First-principles data

formula; system; functional; remark; result
amorphous indium-gallium oxide (2:1 In:Ga); "Ga atom (bonded to 4 O; 3.38 Å from the defect) at interstitial H (charge +1; as a hydroxyl; nearest metals In at 2.4 Å, In at 2.4 Å, In at 3.0 Å, Ga at 3.1 Å and Ga at 3.1 Å)"; HSE06 on r²SCAN geometries; "such values missed their lab check; a learned potential made the glass"; nuclear quadrupole coupling constant C_Q of ⁷¹Ga 16.0 MHz
amorphous indium-gallium oxide (1:1 In:Ga); "Ga atom (bonded to 5 O; 3.61 Å from the defect) at an O vacancy holding one H (charge -1; as H on metal; the missing O was bonded to 2 In and 2 Ga; nearest metals Ga at 1.9 Å, In at 2.1 Å, In at 2.2 Å, Ga at 2.3 Å and Ga at 3.6 Å)"; DFT (r2SCAN); "such values missed their lab check; a learned potential made the glass; metals trap two of the electrons, and in HSE06 such forms are almost never as stable as charge +1"; "nuclear quadrupole coupling constant C_Q of ⁷¹Ga 18.2 MHz; quadrupolar asymmetry parameter η_Q 0.73"